Calculated properties

Task: estimate the r2SCAN+rVV10 result for PbSn3Te4 (Cmmm, #65).
Answer: DOS effective mass md* of the conduction band 0.36 m₀, effective DOS Nc (T = 300 K) 5.3e+18 per cm³, energy distance from the lowest conduction band to the next 0.00 eV, effective hole mass 0.036 m₀, valence-band density-of-states effective mass 0.042 m₀ and NV (300 K) 2.1e+17 per cm³
Measurements on Pb0.25Sn0.75Te (alloy) find a hole mass of 0.316 m_e (6.5e+20 carriers per cm³, 77 K, electric susceptibility mass, p-type, infrared reflectivity).

Task: estimate the DFT-r2SCAN result for C-type Tm2O3.
Answer: DOS effective mass md* of the conduction band 0.47 m₀, effective DOS Nc (T = 300 K) 8.1e+18 per cm³, energy distance from the lowest conduction band to the next 0.78 eV, effective hole mass 4.2 m₀, valence-band density-of-states effective mass 13 m₀ and NV (300 K) 1.1e+21 per cm³

Task: estimate the DFT-r2SCAN result for BaCa2F8 (C2/m).
Answer: DOS effective mass md* of the conduction band 22 m₀, effective DOS Nc (T = 300 K) 2.5e+21 per cm³, effective hole mass 5.7 m₀, valence-band density-of-states effective mass 14 m₀, NV (300 K) 1.3e+21 per cm³ and energy spacing of the two uppermost valence bands 0.01 eV

Task: estimate the r2SCAN+rVV10 result for K2BaCd2Te4 (C2/m, #12).
Answer: DOS effective mass md* of the conduction band 0.24 m₀, effective DOS Nc (T = 300 K) 2.9e+18 per cm³, energy distance from the lowest conduction band to the next 0.19 eV, effective hole mass 0.79 m₀, valence-band density-of-states effective mass 1.9 m₀ and NV (300 K) 6.4e+19 per cm³